Simulation summary

* amorphous oxide with a metal composition of In:Ga:Zn = 2:1:1, O atom (bonded to 1 In, 1 Ga and 1 Zn; 3.58 Å from the defect) at an O vacancy (charge 0; the missing O was bonded to 2 In and 2 Zn; nearest metals Zn at 1.6 Å, Zn at 1.9 Å, In at 2.1 Å, In at 2.5 Å and Ga at 3.4 Å): r²SCAN (remark: such values missed their lab check; a learned potential made the glass) C_Q(¹⁷O) 5.33 MHz, quadrupolar asymmetry 0.55
* amorphous Ga-Zn mixed oxide with a molar Ga-to-Zn ratio of 1:2, O atom (bonded to 2 Ga and 1 Zn; to 2 Ga and 2 Zn without the defect; 2.45 Å from the defect) at an O vacancy holding one H (charge +1; as H on metal; the missing O was bonded to 1 Ga and 3 Zn; nearest metals Ga at 1.8 Å, Zn at 1.9 Å, Zn at 2.4 Å, Zn at 3.0 Å and Zn at 3.2 Å): r²SCAN (remark: such values missed their lab check; a learned potential made the glass) C_Q(¹⁷O) 5.49 MHz, quadrupolar asymmetry 0.46
* amorphous oxide with a metal composition of In:Ga:Zn = 1:3:2, O atom (bonded to 3 Ga; 2.74 Å from the defect) at an O vacancy holding one H (charge -1; as H on metal; the missing O was bonded to 1 In and 3 Ga; nearest metals Ga at 1.8 Å, Ga at 2.2 Å, In at 2.2 Å, Ga at 2.4 Å and Ga at 3.0 Å): LAK on r²SCAN geometries (remark: such values missed their lab check; a learned potential made the glass; metals trap two of the electrons, and in HSE06 such forms are almost never as stable as charge +1; includes a lasting rearrangement of the glass) C_Q(¹⁷O) 5.68 MHz
* amorphous In-Ga-Zn oxide (In:Ga:Zn = 4:2:3), O atom (bonded to 4 In; 3.86 Å from the defect) at an O vacancy (charge +2; the missing O was bonded to 1 In, 1 Ga and 2 Zn; nearest metals Zn at 2.1 Å, In at 2.5 Å, Ga at 2.6 Å, Zn at 2.7 Å and Zn at 3.5 Å): LAK on r²SCAN geometries (remark: such values missed their lab check; a learned potential made the glass; includes a lasting rearrangement of the glass) C_Q(¹⁷O) 1.96 MHz
* amorphous In-Ga mixed oxide with a molar In-to-Ga ratio of 3:1, O atom (bonded to 3 In at 2.10 to 2.16 Å), defect-free, quenched sample 1: r²SCAN with semicore states (remark: such values missed their lab check; a learned potential made the glass) C_Q(¹⁷O) 5.17 MHz
* amorphous oxide with a metal composition of In:Ga:Zn = 5:1:3, O atom (bonded to 3 In and 1 Zn; 3.23 Å from the defect) at an O vacancy (charge +2; the missing O was bonded to 3 In and 1 Zn; nearest metals Zn at 2.1 Å, In at 2.5 Å, In at 2.8 Å, In at 2.9 Å and Zn at 3.2 Å): LAK on r²SCAN geometries (remark: such values missed their lab check; a learned potential made the glass; includes a lasting rearrangement of the glass) C_Q(¹⁷O) -2.26 MHz
* amorphous oxide with a metal composition of In:Ga:Zn = 1:1:2, O atom (bonded to 2 In, 1 Ga and 1 Zn at 1.94 to 2.23 Å), defect-free, quenched sample 3: LAK on r²SCAN geometries (remark: such values missed their lab check; a learned potential made the glass) C_Q(¹⁷O) -3.52 MHz
* amorphous oxide with a metal composition of In:Ga:Zn = 5:1:6, O atom (bonded to 3 In and 1 Zn; 3.76 Å from the defect) at interstitial H (charge -1; as a hydroxyl; nearest metals Zn at 2.4 Å, In at 2.6 Å, In at 2.8 Å, In at 2.9 Å and In at 3.1 Å): r²SCAN (remark: such values missed their lab check; a learned potential made the glass; metals trap two of the electrons, and in HSE06 such forms are almost never as stable as charge +1; includes a lasting rearrangement of the glass) C_Q(¹⁷O) 2.79 MHz, quadrupolar asymmetry 0.43